{"compound": "(310) Cr1 Lu2 O6 surface", "space_group": "C2/c, no. 15", "system": "on: anion", "method": "r²SCAN", "adsorption energy of H on an anion [eV]": -1.77}
{"compound": "As1 Ge2 Zr2", "space_group": "Amm2, no. 38", "method": "r²SCAN", "volume [Å³ per atom]": 19}
{"compound": "Al3 P1 S3", "space_group": "Pmn2_1, no. 31", "method": "r²SCAN+rVV10", "calculated band gap [eV]": 2.1}
{"compound": "Ca1 Hf2 Mg1 N4", "space_group": "R-3m, no. 166", "method": "HSE06", "calculated least direct gap [eV]": 2.80, "calculated band gap with spin-orbit coupling [eV]": 1.72}
{"compound": "Ni2CuSi", "space_group": "P4/mmm", "system": "(102) surface, no spin", "method": "r²SCAN", "work function [eV]": 5.0}
{"compound": "Ni2GeAs2TeO12", "space_group": "P312", "method": "HSE06", "calculated band gap [eV]": 4.2}
{"compound": "(001) Mo3 Os1 Pt2 surface", "space_group": "Pmma, no. 51", "system": "slab: large", "method": "r²SCAN", "adsorption energy of H2O by r2SCAN [eV]": -0.60, "adsorption energy of NH3 by r2SCAN [eV]": -1.09, "adsorption energy of H2O less that of NH3 by r2SCAN [eV]": 0.50}
{"compound": "O13 Tc2 W2", "space_group": "C2, no. 5", "method": "r²SCAN+U+rVV10", "volume [Å³ per atom]": 15}
{"compound": "(0001) C3 Pt2 Zr4 surface", "space_group": "P-3m1, no. 164", "method": "r²SCAN", "surface energy [J/m²]": 1.0}
{"compound": "Ga1 In1 Se1 Te1", "space_group": "Pnma, no. 62", "method": "r²SCAN", "shear modulus [GPa]": 11, "Young's modulus [GPa]": 27}
{"compound": "Ge3 Pt4", "space_group": "I-43d, no. 220", "method": "r²SCAN", "formation energy [eV per atom]": -0.3}
{"compound": "Cs2 O3 Sn1", "space_group": "Cmcm, no. 63", "method": "r²SCAN", "shear modulus [GPa]": 19, "Young's modulus [GPa]": 49}
{"compound": "Cu11Au7Si2", "space_group": "P1", "method": "r²SCAN", "bulk modulus [GPa]": 154}
{"compound": "Be1 F4 Lu1 O4 P1 Zn1", "space_group": "Cm, no. 8", "method": "HSE06", "calculated band gap [eV]": 6.5}
{"compound": "(001) O2 W5 Y2 surface", "space_group": "I4/mmm, no. 139", "method": "r²SCAN+rVV10", "surface energy [J/m²]": 2.5}
{"compound": "Al1 K1 P2", "space_group": "C222_1, no. 20", "method": "HSE06", "net magnetic moment [μB per atom]": 0.0}